According to HSE06, a Fe_V center (next to 2 Al, 6 Cr and 6 V) in AlCr₅V₆ (space group Immm, no. 71) (x_Fe = 8.33%) has an electronic DOS in a window of about ±0.4 eV centered on the Fermi energy of 0.504 states/eV per atom.
At the BEEF-vdW level, Ta6VC7 (space group R-3m) shows an electronic DOS in a window of about ±0.4 eV centered on the Fermi energy of 0.368 states/eV per atom.
According to r2SCAN, ZrNb3Ti2Ge4 (space group Amm2) has an electronic DOS in a window of about ±0.4 eV centered on the Fermi energy of 0.401 states/eV per atom and a formation energy referenced to the P4/mbm phases of Zr₂TiGe₂ and Nb₂TiGe₂ of -0.086 meV atom⁻¹.
At the rVV10 level, Co substituting for Ni in FeNiSe4 (space group C2/m) (1 in 6) shows an electronic DOS in a window of about ±0.4 eV centered on the Fermi energy of 0.736 states/eV per atom, a spin polarisation near the Fermi level of -38.62 %, a net magnetic moment of the simulation cell (spin only) of 8.501 μ_B and a maximum spin magnetic moment on a single atom of 1.523 μ_B.
At the LDA level, a Mo_V center in NbPV (space group P31m, no. 157) (1 out of 9) shows an electronic DOS in a window of about ±0.4 eV centered on the Fermi energy of 0.581 states/eV per atom.
At the r2SCAN level, Fe substituting for Ni (16-fold site) in TaNi5 (space group F-43m) (1 in 20) shows an electronic DOS in a window of about ±0.4 eV centered on the Fermi energy of 0.811 states/eV per atom, a spin polarisation near the Fermi level of -28.85 %, a net magnetic moment of the simulation cell (spin only) of 6.171 μ_B and a maximum spin magnetic moment on a single atom of 3.154 μ_B.
At the PBEsol level, CrGeZr (space group P31m, no. 157) shows an electronic DOS in a window of about ±0.4 eV centered on the Fermi energy of 0.597 states/eV per atom, a spin polarisation near the Fermi level of 0.94 % and a maximum spin magnetic moment on a single atom of 1.742 μ_B.
At the r2SCAN level, Cu substituting for Ni in Sc2RuNi (space group P4/mmm) (1 in 8) shows an electronic DOS in a window of about ±0.4 eV centered on the Fermi energy of 0.431 states/eV per atom.